First-principles data

| compound | space group | system | method | result |
|---|---|---|---|---|
| Zr2Si0.5Ni0.5 | I4/mcm, no. 140 | random substitutional alloy | r²SCAN | ΔEf -0.52 eV per atom |
| Ga7AlAs8 | F-43m | (110) surface, ending in Ga4As4 over Ga3AlAs4, from the bulk band edges | r²SCAN | electron affinity χ 4.12 eV |